Simulation summary

non-crystalline InGaZnO₄, O atom (bonded to 1 In and 2 Ga; 3.80 Å from the defect) at interstitial H (charge +1; as a hydroxyl; nearest metals In at 2.4 Å, Zn at 2.5 Å, Zn at 2.6 Å, In at 2.6 Å and Ga at 2.7 Å); LAK on r²SCAN geometries (remark: such values missed their lab check; a learned potential made the glass; the sign means little, as η is near 1); quadrupole coupling C_Q of ¹⁷O: -2.78 MHz